Calculations on In4NSbPAs (space group Cm) with DFT-LDA yield an energy of mixing from In4NP2As and In4NSb2As in the Cm structure of -7.166 meV/atom.